With r2SCAN+rVV10, we obtain for Fd-3m TiW(100) [bcc (100)] on I41/amd ZrSiO4(110) a shortest distance across of 2.04 Å and an interface dipole of -0.390 eV. With r2SCAN+rVV10, we obtain for orthorhombic platinum monogermanide (001) on top of tetragonal AlGaAs₂(001) [zincblende (100)] a shortest distance across of 2.44 Å and an interface dipole of 0.283 eV. Calculations on fcc nickel(100) on top of cubic magnesium ditelluride (100) with r2SCAN+rVV10 yield a shortest distance across of 2.37 Å and an interface dipole of 0.638 eV. With r2SCAN+rVV10, we obtain for fcc gold(100) on top of tetragonal AgLaOS(001), coincidence cell 2 a shortest distance across of 2.79 Å and an interface dipole of 0.901 eV. Calculations on cubic titanium carbide (100) on top of orthorhombic calcium titanate (001) with r2SCAN+rVV10 yield a shortest distance across of 1.42 Å and an interface dipole of 0.746 eV. Calculations on Fm-3m Ag(110) on Cmcm BaPdS2(110) with r2SCAN+rVV10 yield a shortest distance across of 2.44 Å and an interface dipole of 1.24 eV. With r2SCAN+rVV10, we obtain for P63/mmc Nb4AlC3(0001) on R-3m Bi2Se3(0001) a shortest distance across of 2.61 Å and an interface dipole of -0.657 eV. Calculations on P63/mmc Lu(10-10) on Fd-3m Si(100) with r2SCAN+rVV10 yield a shortest distance across of 2.74 Å and an interface dipole of -0.958 eV. With r2SCAN+rVV10, we obtain for bcc tantalum(100) on top of cubic magnesium sulfide (100) a shortest distance across of 2.62 Å and an interface dipole of 1.78 eV. With r2SCAN+rVV10, we obtain for fcc gold(110) on top of 2H-AgAlO₂(10-10) a shortest distance across of 2.33 Å and an interface dipole of 0.535 eV. Calculations on Im-3m Nb(110) on Pnma Cd2GeAs4(001), fit 3 with r2SCAN+rVV10 yield a shortest distance across of 2.53 Å and an interface dipole of 0.0369 eV. With r2SCAN+rVV10, we obtain for tetragonal tin(100) on top of monoclinic tantalum pentoxide (100) a shortest distance across of 2.74 Å and an interface dipole of -0.376 eV.